Simulation summary

We ran r2SCAN ΔSCF on r2SCAN+rVV10 geometries on a C atom (in C9H22N3, which has no bond to the surface; bonded to 3 H and N; one of 2 alike) of reacted N,N'-diisopropyl-N'',N''-dimethylguanidine (turned into C9H22N3 (with H from the slab, with no bond to the surface)) on α-cristobalite SiO$_2$(101) surface with 4.9 single silanol groups per nm² (adsorption density 0.61 nm⁻²) (remark: its lab check passed, but had no case like this; other products may be lower) and found that its core-level C 1s binding energy (from the vacuum level of the adsorbate-free surface, calibrated to one measured line) is 291.71 eV.